DFT results

| crystal | symmetry | method | remark | result |
|---|---|---|---|---|
| Lu2OSeF2 | R-3m, rhombohedral | SevenNet-l3i5 (machine-learned potential) | - | lowest optical phonon at the zone centre (negative if imaginary) 45.73 cm⁻¹ |
| CdI2-type SnSe2 | - | rVV10 | doubtful: it relaxed to a cell whose proportions differ from the given one's by over 8% | lowest optical phonon at the zone centre (negative if imaginary) 117.2 cm⁻¹ |
| NaPt2Te3 | R-3m | PET-OMAD-S+D3(BJ) (machine-learned potential) | doubtful: it relaxed to a cell whose proportions differ from the given one's by over 8% | elastic constant C44 4.96 GPa; Poisson's ratio (Hill average) 0.408 |
| Mg2Zn3S4Se | I-4m2 | DFT (LDA) | - | volume 20.5 Å³ per atom |